Computed values

- SiH₃SiH₂* on N(CH₃)₂-precovered Mo(110), 2.7 N(CH₃)₂ nm⁻², in-plane cell area 1.12 nm²: r2SCAN+rVV10//rev-vdW-DF2 (remark: the same calculation in rev-vdW-DF2 missed its lab check on clean surfaces; the layer rearranges into a higher form than its reference, and a lower one may exist; an adsorbate has partly split; an adsorbed state may be short-lived) energy of formation from SiH₄(g) and H₂(g) -3.40 eV, ΔE_ads relative to the clean surface (positive = weaker adsorption) -0.93 eV
- methylated amorphous SiO2 (a model of SiOCH), with 2.8 Si-CH3 and 1.4 OH per nm², reaction O-H* + SiMe3Cl → O-SiMe3* + HCl (SiMe3Cl = chlorotrimethylsilane), 1.45 nm² cell: ωB97M-V//r2SCAN+rVV10 (remark: r2SCAN+rVV10 missed its lab check on barriers; one patch of a glass that a learned potential made; the slab may have a lower form) activation energy from the adsorbed state 1.41 eV, transition-state level, with the zero of energy at the separated reactants 0.77 eV